First-principles data

CoIr2Ti4 (R-3m, rhombohedral) by r²SCAN → formation enthalpy -0.7 eV atom⁻¹
NbS4Se2Sn2 (C2/m, monoclinic) by r²SCAN (remark: doubtful: it includes the strain energy of another functional's geometry) → formation enthalpy -0.6 eV atom⁻¹
MoSeTe3Ti (C2/m, monoclinic), nanosheet, 1-layer-thick film by r²SCAN (remark: doubtful: it includes the strain energy of another functional's geometry) → formation enthalpy -0.5 eV atom⁻¹
K2Sb2STe3 (P1) by GGA-PBEsol → formation enthalpy -0.5 eV atom⁻¹
AlAs2HfZr5 (Amm2, orthorhombic) by PET-OMat-S (machine-learned potential) → formation enthalpy -0.7 eV atom⁻¹
HfPt3Ti (Cmcm, orthorhombic) by SCAN (remark: doubtful: it includes the strain energy of another functional's geometry) → formation enthalpy -1.2 eV atom⁻¹
FHK2 (R-3m, rhombohedral) by r2SCAN+D4 → formation enthalpy -1.6 eV atom⁻¹
Pd2Sc2Sn (P4/mbm, tetragonal) by SevenNet-0 (machine-learned potential) → formation enthalpy -0.9 eV atom⁻¹
CuScSrTe3 (Cmcm, orthorhombic) by WC (remark: doubtful: it includes the strain energy of another functional's geometry) → formation enthalpy -1.1 eV atom⁻¹
Al3Sr2Zn (Cm, monoclinic) by GGA-PBEsol → formation enthalpy -0.3 eV atom⁻¹
Hf2S5Se3Sn2 (Pm, monoclinic) by rVV10 → formation enthalpy -1.0 eV atom⁻¹
RuTaZr (I4mm, tetragonal) by r²SCAN → formation enthalpy -0.4 eV atom⁻¹
CHf2Rh6 (Fm-3m, cubic) by vdW-DF3-opt1 (remark: doubtful: it includes the strain energy of another functional's geometry) → formation enthalpy -0.8 eV atom⁻¹
ordered In0.2Al0.8P (Cm, monoclinic) by PET-OMAD-S+D3(BJ) (machine-learned potential) → formation enthalpy -0.4 eV atom⁻¹
TlInF3 (I4/mmm) by r²SCAN → formation enthalpy -2.3 eV atom⁻¹
CuAl2Ru2 (P4/m) by PET-OMat-S (machine-learned potential) → formation enthalpy -0.4 eV atom⁻¹